Simulation summary

intermetallic Co3Fe (P63/mmc, no. 194) was studied in PET-OMat-S (machine-learned potential), where its elastic stiffness constant C44 equals 59.39 GPa, its ν_H equals 0.283, its polycrystalline longitudinal elastic wave velocity v_l equals 5.200 km/s, its S-wave velocity of the polycrystalline material equals 2.861 km/s and its Debye temperature Θ_D from the average sound velocity equals 426.8 K. Within PET-OMAD-S (machine-learned potential), ordered Sn0.6Ge0.1Si0.3 (R3m, no. 160) is found to have an elastic stiffness constant C44 of 14.09 GPa, a ν_H of 0.333, a hardness (Vickers, empirical estimate) of 2.877 GPa, a polycrystalline longitudinal elastic wave velocity v_l of 3.883 km/s, a S-wave velocity of the polycrystalline material of 1.944 km/s and a Debye temperature Θ_D from the average sound velocity of 212.2 K. SrTlO6Br (P312) was studied in r2SCAN, where its elastic stiffness constant C44 equals 34.40 GPa, its ν_H equals 0.323, its polycrystalline longitudinal elastic wave velocity v_l equals 4.730 km/s, its S-wave velocity of the polycrystalline material equals 2.420 km/s and its Debye temperature Θ_D from the average sound velocity equals 329.9 K. Within PET-OMat-S (machine-learned potential), intermetallic MnFe4Pt15 (P4/mmm, no. 123) is found to have an elastic stiffness constant C44 of 104.1 GPa, a ν_H of 0.325, a polycrystalline longitudinal elastic wave velocity v_l of 4.151 km/s, a S-wave velocity of the polycrystalline material of 2.112 km/s and a Debye temperature Θ_D from the average sound velocity of 286.1 K. Sr2Li2CoO2Se2 (I4/mmm, no. 139) was studied in SevenNet-l3i5 (machine-learned potential) (remark: doubtful: it relaxed to a cell whose proportions differ from the given one's by over 8%), where its elastic stiffness constant C44 equals 32.88 GPa, its ν_H equals 0.281, its polycrystalline longitudinal elastic wave velocity v_l equals 4.864 km/s, its S-wave velocity of the polycrystalline material equals 2.682 km/s and its Debye temperature Θ_D from the average sound velocity equals 342.4 K. intermetallic Ag12NiIn3 (P4/mmm, no. 123) was studied in SevenNet-l3i5 (machine-learned potential), where its elastic stiffness constant C44 equals 12.90 GPa, its ν_H equals 0.428, its polycrystalline longitudinal elastic wave velocity v_l equals 3.307 km/s, its S-wave velocity of the polycrystalline material equals 1.171 km/s and its Debye temperature Θ_D from the average sound velocity equals 150.2 K. Within MACE-MPA-0 (machine-learned potential), Hf5Mn4Co (P4/mmm) is found to have an elastic stiffness constant C44 of 74.21 GPa, a ν_H of 0.254, a polycrystalline longitudinal elastic wave velocity v_l of 4.388 km/s, a S-wave velocity of the polycrystalline material of 2.522 km/s and a Debye temperature Θ_D from the average sound velocity of 332.4 K. Within PET-OMAD-S (machine-learned potential), W3Si5C8 (P3m1) is found to have an elastic stiffness constant C44 of 68.31 GPa, a ν_H of 0.310, a polycrystalline longitudinal elastic wave velocity v_l of 6.962 km/s, a S-wave velocity of the polycrystalline material of 3.655 km/s and a Debye temperature Θ_D from the average sound velocity of 543.6 K.